We ran HSE06 on Bi incorporated on the Te sublattice (next to 2 Cd and 2 Mg) in ordered Mg₀.₇₅Cd₀.₂₅Te (P4̄m2, no. 115) (1 of 16 replaced) and found that its calculated gap between filled and empty levels is 0.000 eV. We ran HSE06 on a neutral Te vacancy (next to 4 Zn) in MgZn₃SeTe₃ (Pmm2, no. 25) (cell size N_atoms = 32) and found that its mean outward shift of the defect site's first shell of neighbours is -0.052 Å and its largest shift of a host atom is 0.905 Å. We ran r2SCAN+rVV10 on a neutral Ni-on-Ge antisite in Ni₅GeS₂ (I4/mmm, no. 139) (cell size N_atoms = 32) and found that its mean outward shift of the defect site's first shell of neighbours is -0.012 Å and its largest shift of a host atom is 0.031 Å. When RuPt (P4/mmm, no. 123) is calculated with r2SCAN, the volume is 14.4 Å³ per atom. We ran r2SCAN-L on Cd substituting for Au (8-fold site) in Zr4NbAu3 (P4/mmm) (1 in 12) (remark: doubtful: it includes the strain energy of another functional's geometry) and found that its substitution energy is 0.85 eV. We ran HSE06 on the (11-20) surface of CaAl2Si2-type BaMg2As2 (P-3m1) (13.4 Å film) and found that its calculated band gap is 1.93 eV. We ran PBEsol on Ta4IrRuAl6 (P-3m1) and found that its energy of formation is -0.49 eV per atom. When a neutral Y vacancy in YAlSi₂ (P3̄m1, no. 164) (32-atom host supercell, chemical potentials taken from the elemental phases) is calculated with MS-B86bl (remark: doubtful), the defect formation energy is 3.07 eV. When Pt2Ni5Al7 (P2/m) is calculated with BEEF-vdW, the volume is 13.0 Å³ per atom. When a neutral Al vacancy in NbNi2Al (P63/mmc) (32-atom cell, from the pure elements) is calculated with r2SCAN, the defect formation energy is 3.35 eV. When a (100)-oriented surface of SrRuSi₂ (P2₁/m, no. 11) (9.0-Å-thick slab) is calculated with r2SCAN+rVV10, the surface energy is 1.25 J/m². When Pt incorporated on the Sn sublattice in cubic BaSnO₃ (1 of 7 replaced) is calculated with HSE06, the calculated widest gap near the Fermi level is 2.612 eV and the calculated gap between filled and empty levels is 2.612 eV. When undoped BaSnO3 (cubic perovskite, Pm-3m) is measured, the band gap is 3.0 eV (indirect, approximate). We ran r2SCAN on Br substituting for Se (site 2 of 2) in La8GeSe4S3 (R-3m) (25% Br) and found that its density of states within about 0.4 eV of the Fermi level is 0.467 states/eV per atom. When a (0001)-oriented surface of Ta₃Se₄ (P6₃/m, no. 176) (8.5-Å-thick slab) is calculated with PBEsol, the calculated band gap is 0.00 eV. We ran rVV10 on InGaSe₃ (Cmc2₁, no. 36) and found that its volume is 26.8 Å³ per atom. When a (112̄0)-oriented surface of ordered Hf₀.₅Ti₀.₅N (P6₃/mmc, no. 194) (7.7-Å-thick slab) is calculated with HSE12 (remark: doubtful: it includes the strain energy of another functional's geometry), the surface energy is 2.77 J/m².